Ge (Fd-3m) with Be on 1.56% of the Ge sites (6.8×10²⁰ cm⁻³), periodic array of neutral dopants, at the undoped r2SCAN lattice, no spin-orbit coupling, conduction band edge taken at L | HSE06 on r2SCAN geometries (remark: this method missed its lab check; the band edge that is followed isn't the host's outermost in this method) | computed ΔEg on doping (host-like band edges) -0.090 eV
clean Ti(0001), O atom (in CHO2; bonded to C, and to 3 Ti of the surface; one of 2 alike) of reacted HCOOH (split into CHO2 (on Ti) and H (on Ti)), adsorption density 0.84 nm⁻² | PBEsol ΔSCF on r2SCAN+rVV10 geometries (remark: its lab check passed, but had no case like this; other products may be lower) | O 1s BE (vs. EF, one-point calibration to experiment) 532.34 eV
one lead atom on free-standing monolayer 1H-TaS2 with oxygen in place of one sulfur of the upper face, activated state for permeation through the membrane | rev-vdW-DF2 | distortion energy of the sheet 5.96 eV
aqueous-phase oxidation by H2SO5 of the Si-H bond in silicon modeled as a Si(SiH3)2(OH)-H cluster, 3 more H2O in the explicit shell, preassociated etchant at 1 mol/L, alternative to the lowest route, oxidation in one elementary step | PBE0-D3(BJ)/SMD//B3LYP-D4 (remark: this method missed its lab check) | Gibbs free energy barrier at 25 °C (largest rise from the reactants or any preceding minimum) 92.3 kJ/mol
wz-BeO with a cation-site Zn concentration of 16.7%, fully relaxed, one Be40Zn8O48 SQS, uniform switching through the layered hexagonal (P6_3/mmc) structure | LDA (remark: not checked against measurements) | energy barrier for polarization reversal 298.7 meV per formula unit | E_reversed − E_initial (dopants fixed in place) 0.3 meV per formula unit
freestanding Hf0.5Zr0.5O2 membrane with (100) faces and 6 cation layers, derived from the antipolar orthorhombic Pbca polymorph, Miller indices w.r.t. a = 10.0, b = 5.2, c = 5.1 Å, alternating Hf/Zr planes, 1×(3O→2N) per face, 27 Å² cell | r2SCAN+rVV10 (remark: not checked against measurements) | mean cation q_Bader (cation layer 1 from the higher-E_vac face) 2.45 e | mean cation q_Bader (cation layer 2 from the higher-E_vac face) 2.57 e | mean cation q_Bader (cation layer 3 from the higher-E_vac face) 2.67 e | mean cation q_Bader (cation layer 4 from the higher-E_vac face) 2.67 e | mean cation q_Bader (cation layer 5 from the higher-E_vac face) 2.58 e | mean cation q_Bader (cation layer 6 from the higher-E_vac face) 2.39 e
amorphous multicomponent oxide with In, Ga and Zn cations in a mole ratio of 2:3:1, O atom (bonded to 3 In and 1 Zn; 2.67 Å from the defect) at an O vacancy (charge 0; the missing O was bonded to 2 In, 1 Ga and 1 Zn; nearest metals Zn at 1.6 Å, Ga at 1.7 Å, In at 2.4 Å, In at 2.6 Å and In at 3.5 Å) | r2SCAN (remark: not checked against measurements; a learned potential made the glass; with the core hole its sign may differ) | initial-state ΔBE(O 1s) vs. the O mean in the defect-free film 0.25 eV | initial-state oxygen 1s core-electron binding energy minus that of the same atom without the defect -0.02 eV
hydroxylated bixbyite In2O3(111), with 3.4 bridging OH per nm², surface O atom (bonded to In, and to W of the adsorbate; 0.6 Å above the adsorbate-free surface's top heavy atom) beside the adsorbed product of the step O-H* + WF6 → O-WF5* + HF, coverage 0.56 per nm² | HSE06 ΔSCF on r2SCAN+rVV10 geometries (remark: its lab check passed, but had no case like this; the product may have lower forms; less sure, as electrons probably drifted into a level that the hole pulls down) | O 1s binding energy (referenced to the vacuum level of the adsorbate-free surface, calibrated to one measured line) 536.44 eV | binding energy offset of the oxygen 1s photoemission peak from the substrate's own peak 2.62 eV
substitutional H on an O site in amorphous tin zinc oxide (Sn/Zn = 2/1), Fermi energy set to the CBM, with respect to ½O2 and ½H2 | HSE06 (remark: a learned potential made the glass; not checked against measurements) | std. dev. of formation energy over sites, q = +1 0.38 eV
single Ru adatom on 1.5% biaxially tensile-strained Ag(111) | PBEsol (remark: the same calculation in r2SCAN+rVV10 missed its lab check on metal adatoms) | energy change on adsorbing an isolated atom on the surface (negative if bound) -3.045 eV
Ru(acac)2(CO)2 adsorbed on Ru(10-15) precovered with 8.9 H per nm², 1.69 nm² cell, acac: acetylacetonate | optB88-vdW//rev-vdW-DF2 (remark: the same calculation in rev-vdW-DF2 missed its lab check on clean surfaces) | adsorption energy, with more negative values meaning stronger binding -2.46 eV
(101) surface of α-cristobalite SiO2 with a single-silanol density of 4.9 nm⁻², C atom (in C6H16NSi; bonded to 3 H and C; one of 2 alike) of the adsorbed product of the step O-H* + SiMe3(NEt2) → O-SiMe2(NEt2)* + CH4, adsorption density 0.61 nm⁻² | PBEsol ΔSCF on r2SCAN+rVV10 geometries (remark: not checked against measurements; the product may have lower forms) | core-level C 1s binding-energy shift (relative to C bonded to 3 H and C in gaseous SiMe3(NEt2)) 0.06 eV